Compound  Space group  Functional  Remark  Result
Cs2Ni2RhSe4  C2/m  DFT-HSE06  the magnetic order is undecided  max. atomic moment 0.72 μB; net magnetization 0.04 T
MnGa2  P-1  DFT-r2SCAN  -  max. atomic moment 3.47 μB; net magnetization 0.00 T; magnitude of the spin polarization at the Fermi level 0.00 %; energy of the lowest non-ferromagnetic order relative to the ferromagnetic state -178 meV per magnetic atom